Computed values

formula, space group, system, method, c-axis resistivity scaling figure of merit (ρ_0λ) [10⁻¹⁶ Ω m²]
LaAl2Ge2, "P-3m1, #164", -, GGA-PBE, 68.80
TiCuAl2, "R3m, #160", -, GGA-PBE, 29.17
hexagonal close-packed Mg, -, 0.5 GPa, GGA-PBE, 8.888
LaFe2Si2, "I4/mmm, #139", -, GGA-PBE, 9.118
Ti2CuAl2, "R3m, #160", -, GGA-PBEsol, 71.42
SrNi2Ge2, I4/mmm, on the lattice of LaNi2Ge2, GGA-PBEsol, 11.20
LaRhGe3, "I4mm, #107", -, GGA-PBEsol, 18.80
BaRu2P2, "I4/mmm, #139", -, GGA-PBEsol, 28.30
Pt2Ga3, "P-3m1, #164", lattice fixed to that of Pt2Al3, GGA-PBEsol, 23.85
nickeline (NiAs), "P63/mmc, #194", -, GGA-PBE, 7.760
HfTa2C3, P-3m1, -, GGA-PBE, 11.56
AuCuSnBi, "P3m1, #156", -, GGA-PBE, 12.98
TaZrN2, "P-6m2, #187", lattice fixed to that of HfZrN2, GGA-PBEsol, 5.286
delta-Pd2Al3, -, -, GGA-PBEsol, 18.61
Ru2PtNi, P-6m2, -, GGA-PBEsol, 7.572
HfTiC2, "R-3m, #166", -, GGA-PBEsol, 22.20
NiCu2Al2, "R3m, #160", -, GGA-PBEsol, 13.05
IrTe2, "P-3m1, #164", -, GGA-PBEsol, 18.88
hcp Pb, P63/mmc, -, GGA-PBE, 8.187
VTa2CN2, "P3m1, #156", -, GGA-PBEsol, 110.5
PdNiSi, P3m1, -, GGA-PBE, 11.00
ZrRuPdSi2, "I-4m2, #119", -, GGA-PBE, 8.934
Ti2NbCN2, I4mm, on the lattice of Hf2NbCN2, GGA-PBEsol, 23.72
LaNi2Ge2, I4/mmm, -, GGA-PBE, 9.712